At the r2SCAN meta-GGA level, W replacing Ti in Ti2CN (I41/amd, no. 141) (atomically ordered alloy) (remark: not checked against measurements) shows a solution energy of W relative to bulk W and bulk Ti of 2.64 eV.